First-principles data

We ran r²SCAN on Ni at the Rh Σ3 (112)[1-10] symmetric tilt GB (fcc) (one solute atom per 0.71 nm²) (remark: this method missed its lab check) and found that its solute binding energy at the most stable site relative to a substitutional site in bulk Rh, negative if bound is -0.13 eV.

When Zn at the coincidence interface of Rh(111) with Ta-terminated WC-type TaN(0001) (substituting on the most open Rh site, one solute atom per 1.00 nm², matched at 16:13 surface cells, rotated by 13.9°, TaN strained by 1.5% and 1.5%) is calculated with r²SCAN (remark: not checked against measurements; an idealized interface, with no sites tried inside the TaN), the solute segregation energy, referenced to a substitutional site in bulk Rh (negative values favour segregation) is 0.41 eV.

We ran RPBE on silver at the coincidence interface of rhodium (111) with silicon-terminated 3C-SiC(111) (one solute atom per 0.75 nm², matched at 4:3 surface cells, rotated by 30°, SiC strained by 0.7% and 0.7%) (remark: not checked against measurements; an idealized interface, with no sites tried inside the SiC) and found that its solute binding energy at the most stable site relative to a substitutional site in bulk Rh, negative if bound is -0.36 eV.